First-principles data

Calculations on gaseous AsN⁻ (doublet, anion of: arsenic mononitride) with ωB97X-D3(BJ) yield a As-N distance of 1.664 Å.
Calculations on a free-standing (011) slab of polar orthorhombic (Pca21) ZrO2 with 8 cation layers (polar axis along c, 1 H2O adsorbed on each surface per 38 Å² cell) with one-shot HSE06 on r2SCAN+rVV10 orbitals and geometries (remark: not checked against measurements; includes the effect of the field from its faces' net charge; it may have no barrier to the lower form; only metastable) yield an excess energy per surface area (mean of both faces, relative to the crystal and free H2O at 0 K) of 0.837 J/m² and an energy relative to the bulk monoclinic (P21/c) phase and free H2O at 0 K of 309.3 meV per cation.
Calculations on the reaction SiH4(g) → SiH3* + H* (dissociative adsorption; SiH3 goes to the As atom and H to the Al atom) at two bonded surface atoms (bare Al and bare As) on clean AlAs(110) slab (A_cell = 1.36 nm²) with r2SCAN+rVV10 (remark: charges from the smooth valence density) yield a total Bader charge of the atoms that came from the gas (with the products adsorbed) of -0.28 e.
With r2SCAN-D4//ωB97X-D3(BJ), we obtain for the gas-phase dissociative ionization e⁻ + LuMe2 → LuMe + CH3⁺ + 2 e⁻ (remark: not checked against measurements) a thermochemical threshold energy at 0 K of 12.47 eV.
With r2SCAN + defect scattering theory, we obtain for Mo on Si's site in CoSi (P213) (remark: not checked against measurements; only the initial slope, as a whole at.% may add far less; may not be converged with the cell's size) a residual resistivity in the dilute limit of 203 μΩ cm per at.%.
Calculations on gaseous GaF3(NCMe)⁺ (doublet, cation of: (acetonitrile)trifluorogallium) with ωB97X-D3(BJ) yield a largest F-Ga-N angle of 114 degrees.
With PBEsol ΔSCF on r2SCAN+rVV10 geometries, we obtain for an O atom (bonded to H and C, and to Ga of the surface; donating an H bond to O) of intact adsorbed EtOH on amorphous InGaZnO4 with 6.9 OH per nm² (coverage 0.86 per nm²) (remark: not checked against measurements; one small patch, and a learned potential made the glass; the surface is metastable, as it has a lower form) a core-level O 1s binding-energy shift (relative to O bonded to H and C in gaseous EtOH) of -1.37 eV.
With r2SCAN-D4//ωB97X-D3(BJ), we obtain for the reaction IrH(PF3)3(g) + e⁻ → IrH(PF3)2⁺(g) + PF3(g) + 2e⁻ (remark: not checked against measurements) a thermochemical threshold energy at 0 K of 10.31 eV.